Simulation summary

Y2Pd (I4/mmm) | DFT-r2SCAN | site moments (Y): 0.23 μB | site moments (Pd): 0.06 μB
Zr3Al3N (zirconium aluminum nitride) (#227) | DFT-r2SCAN | nearest neighbours (Zr–N): 2.29 Å | nearest neighbours (Al–Al): 2.66 Å